DFT results

Task: estimate the Boltzmann equation in r²SCAN+rVV10 result for AuAsTe [C2/c] (temperature: 300).
Answer: κl,avg (300 K, phonon BTE, r2SCAN) 3.71 W/m·K, worst-direction phonon thermal conductivity kph at 300 K (Boltzmann transport, r2SCAN) 1.88 W/m·K, ratio of largest to smallest principal lattice thermal conductivity at 300 K from the phonon Boltzmann equation at the r²SCAN level 2.65, mean ratio of phonon line width to phonon frequency at 300 K (DFT-BTE, r2SCAN) 0.84 % and fractional contribution of intermode tunnelling to κph at T = 300 K from the phonon Boltzmann equation in r2SCAN 1.50 %

Task: estimate the Boltzmann equation in r²SCAN result for kyanite-type Al2GeO5 [P-1] (temperature: 300).
Answer: κl,avg (300 K, phonon BTE, r2SCAN) 21.52 W/m·K, minimum over directions of the r2SCAN lattice thermal conductivity (LTC) at 300 K 19.2 W/m·K, ratio of largest to smallest principal lattice thermal conductivity at 300 K from the phonon Boltzmann equation at the r²SCAN level 1.27, mean ratio of phonon line width to phonon frequency at 300 K (DFT-BTE, r2SCAN) 0.82 % and fractional contribution of intermode tunnelling to κph at T = 300 K from the phonon Boltzmann equation in r2SCAN 2.94 %

Task: estimate the Boltzmann equation in r²SCAN result for post-perovskite PtCaO3 (temperature: 300).
Answer: κl,avg (300 K, phonon BTE, r2SCAN) 26.63 W/m·K, worst-direction phonon thermal conductivity kph at 300 K (Boltzmann transport, r2SCAN) 12.17 W/m·K, ratio of largest to smallest principal lattice thermal conductivity at 300 K from the phonon Boltzmann equation at the r²SCAN level 3.77, mean ratio of phonon line width to phonon frequency at 300 K (DFT-BTE, r2SCAN) 0.73 % and fractional contribution of intermode tunnelling to κph at T = 300 K from the phonon Boltzmann equation in r2SCAN 0.76 %

Task: estimate the Boltzmann equation in r²SCAN+rVV10 result for TiCu2Se3 [Pmmn] (temperature: 300).
Answer: κl,avg (300 K, phonon BTE, r2SCAN) 2.83 W/m·K, worst-direction phonon thermal conductivity kph at 300 K (Boltzmann transport, r2SCAN) 1.00 W/m·K, ratio of largest to smallest principal lattice thermal conductivity at 300 K from the phonon Boltzmann equation at the r²SCAN level 4.09, mean ratio of phonon line width to phonon frequency at 300 K (DFT-BTE, r2SCAN) 2.80 % and fractional contribution of intermode tunnelling to κph at T = 300 K from the phonon Boltzmann equation in r2SCAN 2.67 %